formula & system & theory & remark & result \\
\hline
Cl adsorbed on the Al/Ni-terminated (110) surface of NiAl with 10.7 preadsorbed O atoms per nm² & slab area 0.94 × 10⁻¹⁴ cm² per cell & optB88-vdW//rev-vdW-DF2 & the same calculation in rev-vdW-DF2 missed its lab check on clean surfaces; the surface itself rearranges & chemisorption or physisorption energy (negative if bound) -3.16 eV; shift in adsorption energy vs. the clean surface (positive if weaker) 0.13 eV \\
bare Cu(100) surface & ordered monolayer of the amine C18H39N (R-NH2 → RNH2*, R = octadecyl) & r²SCAN+rVV10 on rev-vdW-DF2 geometries & not checked against measurements; a small difference, which magnifies errors; at one density or more, not every molecule is bonded to the surface & incremental reaction energy per added molecule (4.51 → 5.26 nm⁻², negative if exothermic) -2.2 eV \\
a-InGaZnO4 model prepared by cooling at 3 K/ps & O atom (neighbours Zn at 1.94 Å (which has 4 O), Zn at 1.97 Å (4 O), Zn at 2.04 Å (4 O), In at 2.08 Å (5 O); 2.96 Å from the defect) at an O vacancy holding one H (charge +1; as H on metal; the missing O was bonded to 3 In; nearest metals In at 2.1 Å, In at 2.1 Å, In at 2.2 Å, Zn at 2.9 Å and Ga at 3.4 Å) & LAK on r²SCAN geometries & such values missed their lab check; a learned potential made the glass; the sign means little, as η is near 1 & electric quadrupole coupling constant C_Q of the O-17 nucleus -2.32 MHz; quadrupolar asymmetry parameter ηQ 0.92 \\
dissociative electron attachment to gas-phase Sn(OH) giving OH⁻ and Sn & - & PBE0-D3(BJ)//ωB97X-D3(BJ) & not checked against measurements; an atom's spin-orbit lowering may be too small & thermochemical threshold at 0 K 2.05 eV \\
aqueous conversion of [MoCl2(OH)3(H2O)]⁻ (distorted octahedral, triplet) to [MoOCl2(OH)(H2O)]⁻ (trigonal bipyramidal, singlet) & mass-balanced with liquid-phase water & LC-ωPBE-D3(BJ)/SMD//B3LYP-D4 with no outer waters & not checked against measurements & ΔG° at 25 °C 35.4 kJ mol⁻¹ \\
substitutional Si on the W site in freestanding 2H-WSe2 monolayer & - & rev-vdW-DF2 & not checked against measurements & formation energy when neutral (from diamond-structure Si and bcc W) 3.46 eV \\
hydrogenated a-C containing 36 atom % H (C96H54 supercell) & one triplet O2 molecule, TS geometry, diffusion bottleneck of a single cell, 23-atom C ring, center 1.54 Å from the nearest atom of the guest-free host, shortest contact d(O–H) = 2.02 Å & r²SCAN+rVV10 & the glass is a bond-switching model; the search can miss sites where the gas takes an electron or reacts; the top is approximate, as no saddle converged & net molecular charge (Bader) -0.23 e; fraction of the free-molecule spin retained on the molecule 0.87; molecular bond length 1.246 angstrom; displacement of the most displaced atom of the amorphous host 0.69 angstrom; glass strain energy 0.62 eV \\
WF4Cl + Cl⁺ + 2e⁻ channel in the electron ionization of gas-phase WF4Cl2 & - & r²SCAN-D4//ωB97X-D3(BJ) & not checked against measurements & thermochemical threshold at 0 K 16.36 eV \\
alpha-cristobalite SiO2 (101) surface, single silanol coverage 4.9 /nm² & reaction O-H* + Si(nPr)(OMe)3 → O-Si(nPr)(OMe)2* + MeOH (first ligand exchange), slab model with a 1.63 nm² lateral cell & RPBE//r²SCAN+rVV10 & r2SCAN+rVV10 missed its lab check on barriers; a higher saddle may lie on the way & activation barrier relative to the adsorbed state 1.85 eV; ΔE‡ measured from the infinitely separated reactants 1.77 eV; reverse activation energy from the adsorbed products 1.84 eV \\
gas-phase reaction MoH2Cp2 → MoHCp2 + H & - & ωB97M-V//PBE0-D3(BJ) & not checked against measurements & enthalpy of reaction at 298 K 275.5 kJ mol⁻¹ \\
*Ir(CH2CHCH) → *Ir + *CH2CHCH on Ir(211) & - & r²SCAN+rVV10//rev-vdW-DF2 & the same calculation in rev-vdW-DF2 missed its lab check & forward activation barrier from the adsorbed reactant 0.81 eV \\
gaseous TaF5(OH2) & name: aquapentafluorotantalum & binary-encounter-Bethe (BEB) theory on Hartree-Fock orbitals with an ωB97M-V threshold & not checked against measurements; its ionization threshold is unsure; Hartree-Fock's electronic state may differ from DFT's & total electron-impact ionization cross section at 15 eV 0.0553 Å²; total electron-impact ionization cross section at 20 eV 0.785 Å²; total electron-impact ionization cross section at 30 eV 3.82 Å²; total electron-impact ionization cross section at 50 eV 7.32 Å²; total electron-impact ionization cross section at 70 eV 8.96 Å²; total electron-impact ionization cross section at 100 eV 9.85 Å² \\
adsorbed Rh(CO)2 on Rh(211) & - & rev-vdW-DF2 & - & net Bader charge of the adsorbate -0.43 e; adsorption-induced work function change at a coverage of one adsorbate per 1.07 nm² 0.59 eV; harmonic ν_max of the adsorbate 1800 1/cm \\
reaction Al(N(CH3)2)(CH3)* → Al(N(CH3)2)* + CH3* on Mo(111) & - & optB88-vdW//rev-vdW-DF2 & the same calculation in rev-vdW-DF2 missed its lab check & forward activation barrier from the adsorbed reactant 0.37 eV \\
a Ga dangling bond (backed by two As and one O) near the interface of Al2O3 on cation-terminated In0.5Ga0.5As(001) & 0.5 Å into the In0.5Ga0.5As from interface 2, the lower cation-terminated (001) face of In0.5Ga0.5As against Al2O3, total charge 0, reaction: Ga• + H2O → Ga-OH + H & r²SCAN+rVV10 & one path at one site in one model; the released atom ends up bonded, not free; the products have a lower arrangement; not checked against measurements & formation energy of the final state from the neutral dangling bond and gas-phase H2O -0.09 eV \\
amorphous In-Ga mixed oxide with a molar In-to-Ga ratio of 1:1 & Ga atom (bonded to 4 O; to 5 O without the defect; 2.27 Å from the defect) at an O vacancy holding two H (charge +2; as one H on metal and a hydroxyl; the missing O was bonded to 1 In and 2 Ga; nearest metals In at 2.0 Å, Ga at 2.2 Å, Ga at 2.2 Å, Ga at 3.2 Å and In at 3.3 Å) & LAK on r²SCAN geometries & such values missed their lab check; a learned potential made the glass; the structure isn't a minimum in HSE06 & ⁷¹Ga quadrupolar coupling constant C_Q 18.6 MHz \\